First-principles data

## Nb3Re in P4/mmm
r2SCAN results
energy relative to competing phases: 19 meV per atom
Fermi-level density of states: 0.58 per eV per atom

## CuLa$_3$Cl$_3$ in Pm-3m, #221
r2SCAN+rVV10 results
energy relative to competing phases: 37 meV per atom
Fermi-level density of states: 0.90 per eV per atom

## Cd$_3$Si$_6$P$_8$ in P4$_3$32, #212
r2SCAN+rVV10 results
energy relative to competing phases: 28 meV per atom

## Li3InP2 in I-42d
r2SCAN results
energy relative to competing phases: -54 meV per atom

## Au2Sn in Pnma
r2SCAN results
energy relative to competing phases: 27 meV per atom
Fermi-level density of states: 0.32 per eV per atom

## Zr2Be3Si in P-6m2
r2SCAN results
energy relative to competing phases: 49 meV per atom
Fermi-level density of states: 0.37 per eV per atom

## Sr$_3$RuC$_4$N$_4$ in P1, #1
r2SCAN+rVV10 results
energy relative to competing phases: 135 meV per atom

## MgRb$_2$GeCl$_6$ in Pmc2$_1$, #26
r2SCAN+rVV10 results
energy relative to competing phases: 26 meV per atom

## PbTeI$_6$ in R3, #146
rev-vdW-DF2 results
energy relative to competing phases: 1 meV per atom

## IrTlI$_6$ in R-3, #148
rev-vdW-DF2 results
energy relative to competing phases: 122 meV per atom
Fermi-level density of states: 1.32 per eV per atom

## YBC in Cmcm, #63
r2SCAN+rVV10 results
energy relative to competing phases: 52 meV per atom
Fermi-level density of states: 0.18 per eV per atom

## Mo$_2$HgPbS$_4$ in P3m1, #156
r2SCAN results
energy relative to competing phases: 52 meV per atom
Fermi-level density of states: 0.13 per eV per atom

## Si8BAs in P1
r2SCAN results
energy relative to competing phases: 34 meV per atom

## ZnSrAsP in Imm2, #44
r2SCAN+rVV10 results
energy relative to competing phases: 27 meV per atom

## CaPO3F in C2/m
r2SCAN results
energy relative to competing phases: 33 meV per atom

## AgPd$_2$Mg in P4/mmm, #123
r2SCAN results
energy relative to competing phases: 13 meV per atom
Fermi-level density of states: 0.20 per eV per atom

## TlPtZrLi in F-43m, #216
r2SCAN+rVV10 results
energy relative to competing phases: 68 meV per atom

## indium(II) sulfide in P4$_2$/m, #84
HSE06 results
energy relative to competing phases: 41 meV per atom

## BaCdSbH in P3m1
r2SCAN results
energy relative to competing phases: -81 meV per atom

## Zr$_2$Te$_4$O$_{11}$Cl$_2$ in P-1, #2
r2SCAN+rVV10 results
energy relative to competing phases: -16 meV per atom
cohesive energy of the solid: 4.90 eV per atom

## YPd2Au in P4/mmm
r2SCAN results
energy relative to competing phases: 10 meV per atom
Fermi-level density of states: 0.18 per eV per atom

## Ga$_2$CuTi in P4/mmm, #123
r2SCAN+rVV10 results
energy relative to competing phases: -31 meV per atom
Fermi-level density of states: 0.38 per eV per atom

## magnesium scandium sulfide in P2/m, #10
r2SCAN+rVV10 results
energy relative to competing phases: 36 meV per atom

## Y2Zn3P4 in P63/mmc
r2SCAN results
energy relative to competing phases: 1 meV per atom

## TiVH3 in P4/nmm
r2SCAN results
energy relative to competing phases: 14 meV per atom
Fermi-level density of states: 0.28 per eV per atom

## NaNbS3 in Pna21
r2SCAN+rVV10 results
energy relative to competing phases: 100 meV per atom

## Bi$_2$ReZr$_3$Hf$_3$ in P-62m, #189
r2SCAN results
energy relative to competing phases: 24 meV per atom
Fermi-level density of states: 0.86 per eV per atom

## Ga2GeI2 in I-4m2
r2SCAN+rVV10 results
energy relative to competing phases: -7 meV per atom

## Al$_2$CF$_2$ in P-3m1, #164
r2SCAN+D4 results
energy relative to competing phases: 284 meV per atom

## Na$_6$Nb$_3$SbO$_{28}$P$_6$ in P1, #1
r2SCAN results
energy relative to competing phases: 43 meV per atom
cohesive energy of the solid: 5.35 eV per atom

## Pb$_2$Cs$_2$Si$_4$O$_{11}$ in C2, #5
r2SCAN results
energy relative to competing phases: 19 meV per atom

## GaBi$_8$B$_{23}$S$_{48}$ in P1, #1
r2SCAN+rVV10 results
energy relative to competing phases: 32 meV per atom